{"formula": "Mo2TcGe(201) surface", "sg": "P42/mmc", "xc": "PBEsol", "vacuum work function [eV]": 4.57}
{"formula": "PtPaSe", "sg": "P4/nmm", "xc": "LDA", "formation enthalpy [eV/atom]": -1.21}
{"formula": "Li2CuO3", "sg": "C2/m", "xc": "r²SCAN+U+rVV10", "average volume per atom [A^3/atom]": 8.2}
{"formula": "MoBeSi(113) surface", "sg": "Fdd2", "xc": "PBEsol", "E_surf [J m⁻²]": 2.35}
{"formula": "InGe2P", "sg": "Cm", "xc": "r²SCAN+rVV10", "theoretical smallest direct band-gap energy E_g,dir [eV]": 0.68}
{"formula": "PtGa4", "sg": "Im-3m", "xc": "revTPSS", "average volume per atom [A^3/atom]": 19.4}
{"formula": "TiNb", "sg": "Cmmm", "case": "(011) surface", "xc": "r2SCAN", "E_surf [J m⁻²]": 2.08}
{"formula": "AgHgZnInSeS3", "sg": "P2221", "xc": "r2SCAN", "shear modulus G [GPa]": 19, "Young's modulus [GPa]": 51}
{"formula": "RhSCl", "sg": "P63mc", "xc": "HSE06", "valence-band N_v*K* at the HSE06 level": 2.6, "m_h* in the lightest direction (HSE06) [m₀]": 2.33, "HSE06-calculated hole mass m_h along the highest-mass direction [m₀]": 3.36, "smallest HSE06-calculated vertical energy distance from the hole band to the next band near the VB edge [eV]": 0.03, "assured N_v*K* for holes (HSE06)": 2.6, "assured HSE06 hole DOS effective mass [m₀]": 4.86}
{"formula": "Ba2V3O9", "sg": "P21", "xc": "r²SCAN+U", "ρ [g/cm³]": 4.54, "decomposition energy ΔE_d (compound minus competing phases) [meV/atom]": -1}
{"formula": "Cs8Pb7GeO12", "sg": "R3", "case": "temperature: 300", "xc": "Boltzmann equation in PET-MAD, on a structure that the potential relaxed and DFT didn't", "direction-averaged lattice thermal conductivity at 300 K from the phonon BTE with a machine-learning interatomic potential [W/m·K]": 0.72, "lattice thermal conductivity along the most conductive direction at 300 K from the Boltzmann transport equation with a machine-learned potential [W/m·K]": 0.73, "lattice contribution to the thermal conductivity at 300 K, minimized over direction (Boltzmann equation, ML interatomic potential) [W/m·K]": 0.72, "lattice thermal conductivity anisotropy ratio κ_max/κ_min at 300 K (BTE, machine-learned potential)": 1.01, "directionally averaged lattice thermal conductivity κ_L of the isotopically pure crystal at 300 K from the phonon BTE with an ML potential [W/m·K]": 0.72, "mean ratio of phonon linewidth to phonon frequency at 300 K from the Boltzmann equation with MLIP force constants [%]": 6.14}
{"formula": "InMoO3(11-20) surface", "sg": "R3c", "xc": "r²SCAN+U", "ionization potential (IP) [eV]": 4.94}